According to DFT-PBEsol, Rb4HCl2Br (P2/m) has a volume per atom of 35 A^3/atom. At the DFT-r2SCAN level, AlPt5Hf (P4/mmm, #123) shows a near-Fermi-level density of states (DOS, window half-width ≈ 0.2 eV) of 0.300 states/eV per atom.